Calculated properties

gaseous [InI3]2, name: indium triiodide dimer by ωB97X-D3(BJ) => In–In distance 3.625 angstrom, shortest In–I distance 2.602 angstrom